First-principles data

According to GGA-PBEsol, Ti2ZnAl3 [No. 194] has a DOS within ~0.4 eV of E_F of 0.674 states/eV per atom.

At the rVV10 level, a neutral S vacancy (next to 1 Mo and 2 W) in W2TiMoS8 [Pmm2] (24-atom cell) shows a DOS within ~0.4 eV of E_F of 0.383 states/eV per atom.

At the HISS level, a neutral Sc interstitial in Sc3Se [Pnma] (32-atom cell) shows a DOS within ~0.4 eV of E_F of 0.562 states/eV per atom.

At the r²SCAN+D3(BJ) level, Y6Au5Sn [No. 65] shows a DOS within ~0.4 eV of E_F of 0.609 states/eV per atom.

According to r²SCAN+SOC, CaZr2Pd9 [No. 123] has a DOS within ~0.4 eV of E_F of 0.371 states/eV per atom.

According to SG4, CaIrO3 [No. 63] has a DOS within ~0.4 eV of E_F of 0.530 states/eV per atom.

At the BEEF-vdW level, La2Zn3Ga2 [No. 12] shows a DOS within ~0.4 eV of E_F of 0.626 states/eV per atom.

At the GGA-PBEsol level, a neutral vacancy on the tin sublattice (site 1 of 3) in Rh6BSn4 [No. 194] (44-atom cell) shows a DOS within ~0.4 eV of E_F of 0.455 states/eV per atom.

According to r²SCAN, La4SbP2Se [No. 10] has a DOS within ~0.4 eV of E_F of 0.306 states/eV per atom.

According to r²SCAN, a copper-for-nickel substitution (13-fold site) in Fe3Co4Pt3Ni2 [No. 6] (1 in 6) has a DOS within ~0.4 eV of E_F of 0.643 states/eV per atom, a spin polarisation of the electronic states near the Fermi level of -60.43 %, a net μ_spin per cell of 56.95 Bohr magnetons and a maximum local spin moment of 3.099 Bohr magnetons.

According to r²SCAN+SOC, a vanadium-for-cobalt substitution (6-fold site) in Hf4Co7Ge6 [No. 229] (14.3% V) (remark: doubtful: the average over energy may be far from the value at the Fermi level itself, and can even change the other way) has a DOS within ~0.4 eV of E_F of 0.699 states/eV per atom.

At the TM level, Al substituting for Ge (site 2 of 3) in Y2Pt3NiGe4 [C222] (1 in 12) shows a DOS within ~0.4 eV of E_F of 0.536 states/eV per atom.

According to GGA-PBEsol, a cadmium-for-molybdenum substitution in MoN [No. 156] (1 in 18) has a DOS within ~0.4 eV of E_F of 0.503 states/eV per atom.

At the WC level, a silicon-for-carbon substitution (next to 1 Nb and 5 Ti) in Ti3Nb2C4 [No. 12] (1 in 12) shows a DOS within ~0.4 eV of E_F of 0.380 states/eV per atom.

At the LDA level, a silicon-for-gallium substitution in LaGa3 [No. 194] (1 in 18) shows a DOS within ~0.4 eV of E_F of 0.316 states/eV per atom.

At the PBEsol+SOC level, a silicon-for-germanium substitution (site 2 of 7) in Sn5Ge7 [No. 8] (14.3% Si) shows a DOS within ~0.4 eV of E_F of 0.107 states/eV per atom.

According to r²SCAN+D3(BJ), a tin-for-magnesium substitution (next to 6 Mg and 8 Sc) in Mg5Sc6Al [No. 65] (1 in 15) has a DOS within ~0.4 eV of E_F of 0.828 states/eV per atom.

According to r²SCAN, Hf4Ni7PdSn4 [No. 215] has a DOS within ~0.4 eV of E_F of 0.501 states/eV per atom and an alloy formation enthalpy from the Fm-3m parent compounds HfPd2Sn and HfNi2Sn of 12.43 meV/atom.

At the optB88-vdW level, TiP4 [No. 65] shows a DOS within ~0.4 eV of E_F of 0.433 states/eV per atom.

According to vdW-DF3-opt1, Ti4SnPN2 [No. 187] has a DOS within ~0.4 eV of E_F of 0.529 states/eV per atom.

According to HSE06, a neutral Y-on-Sc antisite in YSc2InN [P4/mmm] (30-atom cell) has a DOS within ~0.4 eV of E_F of 0.395 states/eV per atom.

At the GGA-PBEsol level, a platinum-for-iridium substitution in Hf2TaIr [No. 123] (1 in 8) shows a DOS within ~0.4 eV of E_F of 0.841 states/eV per atom.

According to r²SCAN+D4, a neutral barium-on-lanthanum antisite in BaLa2Se3 [No. 164] (24-atom cell) has a DOS within ~0.4 eV of E_F of 0.403 states/eV per atom.

According to HSE06, Ni5Ga6 [No. 12] has a DOS within ~0.4 eV of E_F of 0.297 states/eV per atom.

At the GGA-PBEsol level, a neutral vacancy on the tungsten sublattice in Ta5W2 [No. 166] (28-atom cell) shows a DOS within ~0.4 eV of E_F of 0.966 states/eV per atom.

According to EV93, a neutral vacancy on the silver sublattice (site 3 of 4) in Ag5Cu3 [No. 115] (32-atom cell) has a DOS within ~0.4 eV of E_F of 0.290 states/eV per atom.

At the HSE06 level, a germanium-for-indium substitution in MgTiPdIn [No. 99] (1 in 8) shows a DOS within ~0.4 eV of E_F of 0.498 states/eV per atom.

According to SG4, A15 Nb3Si has a DOS within ~0.4 eV of E_F of 1.090 states/eV per atom.

At the mBEEF level, a neutral Au vacancy in AuAg7 [Fm-3m] (32-atom cell) (remark: doubtful) shows a DOS within ~0.4 eV of E_F of 0.253 states/eV per atom.

According to r²SCAN, Au substituting for Ru in Sc4RuZnGa2 [R-3m] (1 in 4) has a DOS within ~0.4 eV of E_F of 0.453 states/eV per atom.

According to GGA-PBEsol, FePd2Au [No. 123] has a DOS within ~0.4 eV of E_F of 0.701 states/eV per atom, a spin polarisation of the electronic states near the Fermi level of -52.63 % and a maximum local spin moment of 3.079 Bohr magnetons.

According to optPBE-vdW, HfCuGe2 [P4/nmm] has a DOS within ~0.4 eV of E_F of 0.371 states/eV per atom.